Simulation summary

Q: What does SevenNet-0+D3(BJ) (machine-learned potential) give for the (101) surface of MgZnO2 in I41/amd (7.7 Å film)?
A: The surface energy is 1.65 J m⁻².

Task: estimate the HSEsol result for a V_{O}⁰ center (site 3 of 4) in InScSi2O7 in #5 (33 atoms per supercell).
Answer: calculated largest eigenvalue gap in the neighborhood of the Fermi level 4.357 eV and calculated highest occupied to lowest unoccupied eigenvalue gap 4.357 eV

Task: estimate the PBE result for the (110) surface of cubic BAs in F-43m (20.4 Å film).
Answer: E_vac − E_VBM 5.06 eV

Q: What does PBEsol give for the Al3As2Sb(100) surface in #119 (4.2 Å thin film)?
A: The E_vac − E_VBM is 5.06 eV.

Task: estimate the PBEsol result for a N_{O} center (next to 1 Si) in SnSiO4 in #65 (+0.8% (001) epitaxial strain ({001} in tetragonal indexing), dopant fraction 1/16).
Answer: total spin moment ms of the cell 1 μB

Q: What does LDA give for the Al(111) surface in #225 (11.5 Å thin film)?
A: The N(E) within ~0.2 eV of EF is 0.425 states/eV per atom.

Task: estimate the SevenNet-l3i5 (machine-learned potential) result for C substituting for N (site 1 of 2) in BN in P-6m2 (1 in 18) (remark: doubtful: it includes the strain energy of another functional's geometry).
Answer: energy of substitution 3.87 eV

Q: What does EAM (force field) give for the FeCo(010) surface in #11 (8.0 Å thin film)?
A: The surface energy is 1.78 J m⁻².